First-principles data

With r²SCAN+U, we obtain for monoclinic KCaCrO4 [P2_1/m] an occupation n_3p per K atom of 6.0, a centre of gravity of the occupied K 3p states with respect to the top of the valence band of -13.57 eV, an occupation n_3d per Cr atom of 4.0, a centre of gravity of the occupied Cr 3d states with respect to the top of the valence band of -5.09 eV, an occupation n_2p per O atom of 4.9 and a centre of gravity of the occupied O 2p states with respect to the top of the valence band of -3.99 eV.
With DFT-r2SCAN, we obtain for orthorhombic Ti4BN2 [Cmcm] an elastic stiffness constant C44 of 146 GPa, an elastic stiffness constant C55 of 151 GPa and an elastic stiffness constant C66 of 185 GPa.
Calculations on trigonal NaYPuCl6 [P-31c] with r²SCAN+U yield an EFG Vzz (Cl) of 4.72 ×10²¹ V/m², an EFG asymmetry (Cl) of 0.79, an unsigned quadrupole coupling constant (QCC) of Cl of 9.33 MHz and a highest Cl NQR frequency of 5.12 MHz.
With r²SCAN+rVV10, we obtain for rhombohedral AgBi2TeS3 [R-3m] a density of states at the Fermi level with spin-orbit coupling of 0.35 per eV per atom.
With DFT-r2SCAN, we obtain for cubic Ti3InH [Pm-3m] a 450 nm reflectance of 47 %, a 550 nm reflectance of 56 %, a 633 nm reflectance of 56 % and a 650 nm reflectance of 56 %.
Calculations on rhombohedral TlPbTeI [R3m] with r²SCAN+rVV10 yield an effective mass of holes in the a–b plane of 0.30 m_e and a mh* along c of 0.48 m_e.
Calculations on hexagonal Am4OBr6 [P6_3mc] with r²SCAN+rVV10 yield an average Am Bader charge of 1.49 e, an average O Bader charge of -1.38 e and an average Br Bader charge of -0.76 e.
With DFT-r2SCAN, we obtain for tetragonal LaCuAsO [P4/nmm] an imaginary dielectric function ε2 (interband only) at 0.5 eV of 18, an imaginary dielectric function ε2 (interband only) at 0.75 eV of 3.5, an imaginary dielectric function ε2 (interband only) at 1 eV of 0.50, an imaginary dielectric function ε2 (interband only) at 1.25 eV of 0.42, an imaginary dielectric function ε2 (interband only) at 1.5 eV of 0.49 and an imaginary dielectric function ε2 (interband only) at 2 eV of 1.0.
Calculations on monoclinic CrWO4 [P2_1/c] with r²SCAN+U yield a band gap pressure coefficient of -3.3 meV/GPa, a calculated dE_g/d ln V of 0.78 eV, a logarithmic volume derivative of the magnetic moment of 0.25 and an incompressibility K of 238 GPa.
With DFT-r2SCAN, we obtain for orthorhombic Sc2Rh2Zn [Immm] an occupation n_3d per Sc atom of 1.8, an occupied Sc 3d band center relative to the Fermi level of -2.32 eV, an occupation n_4d per Rh atom of 8.6, an occupied Rh 4d band center relative to the Fermi level of -2.60 eV, an occupation n_3d per Zn atom of 9.9 and an occupied Zn 3d band center relative to the Fermi level of -7.25 eV.
Calculations on orthorhombic V3W2Si3 [Ibam] with DFT-r2SCAN yield an imaginary dielectric function ε2 (interband only) at 3 eV of 19 and an imaginary dielectric function ε2 (interband only) at 5 eV of 9.8.
Calculations on tetragonal Hf10NiSnSb4 [I422] with DFT-r2SCAN yield a 450 nm reflectance of 40 %, a 550 nm reflectance of 46 %, a 633 nm reflectance of 52 % and a 650 nm reflectance of 54 %.
Calculations on monoclinic CaVSi2O6 [C2/c] with r²SCAN+U yield a mean-field transition temperature TMF of 329 K, a ΘCW of -330 K, a total magnon bandwidth W_mag of 57 meV, a maximum magnon velocity of 22 km/s and a velocity of the slowest spin waves of 4.1 km/s.
With r²SCAN+rVV10 shifted to the HSE06 gap, we obtain for monoclinic KNaZnS2 [C2/c] a RI at 589 nm (along b) of 2.00, a refractive index along a* (λ = 589 nm) of 2.01 and a nc(589 nm) of 2.09.
With r²SCAN+rVV10, we obtain for orthorhombic BaYAgTeSe2 [Cmcm] a shortest Ag–Se distance of 2.63 angstrom, a shortest Ag–Te distance of 2.76 angstrom, a shortest Y–Se distance of 2.93 angstrom and a shortest Ba–Se distance of 3.37 angstrom.
With DFT-r2SCAN, we obtain for tetragonal IrPdZnGa [P4mm] a V/N of 13.9 A^3/atom.
Calculations on tetragonal Ba4OF6 [P4_2/nmc] with DFT-r2SCAN yield an unsigned quadrupole coupling constant (QCC) of O of 0.931 MHz and a highest O NQR frequency of 0.279 MHz.
Calculations on rhombohedral BaAu6Zn12 [R-3m] with DFT-r2SCAN yield an EFG Vzz (Ba) of 1.94 ×10²¹ V/m², an EFG asymmetry (Ba) of 0.00, an unsigned quadrupole coupling constant (QCC) of Ba of 11.1 MHz and a highest Ba NQR frequency of 5.53 MHz.
With r²SCAN+rVV10, we obtain for monoclinic Rb3Bi2Br9 [P2_1/c] an electron mass parallel to the b-axis of 0.61 m_e, an effective mass of electrons at an angle of 7° to the crystallographic c axis of 1.2 m_e and an electron effective mass at 7° from the normal to the bc plane of 1.8 m_e.
With DFT-r2SCAN, we obtain for cubic Ce3Tl [Pm-3m] an imaginary dielectric function ε2 (interband only) at 3 eV of 12 and an imaginary dielectric function ε2 (interband only) at 5 eV of 7.2.
Calculations on trigonal BaSrV4N8 [P-31m] with r²SCAN shifted to the HSE06 gap yield an ordinary index no at 589 nm (E ⊥ c) of 3.27 and a nc(589 nm) of 3.29.
With DFT-r2SCAN, we obtain for trigonal CaHfRuO6 [P-31c] a mean Ca Bader volume of 12.2 Å3, a mean Hf Bader volume of 10.1 Å3, a mean Ru Bader volume of 9.3 Å3 and a mean O Bader volume of 14.4 Å3.
Calculations on tetragonal HfPt5Si [P4/mmm] with DFT-r2SCAN yield a mean Hf Bader volume of 11.3 Å3, a mean Pt Bader volume of 18.3 Å3 and a mean Si Bader volume of 8.0 Å3.
With DFT-r2SCAN, we obtain for tetragonal NbCuGa2 [P4/mmm] an occupation n_4d per Nb atom of 4.7, an occupied Nb 4d band center relative to the Fermi level of -2.68 eV, an occupation n_3d per Cu atom of 9.7, an occupied Cu 3d band center relative to the Fermi level of -3.41 eV, an occupation n_4s per Ga atom of 1.0 and an occupied Ga 4s band center relative to the Fermi level of -7.44 eV.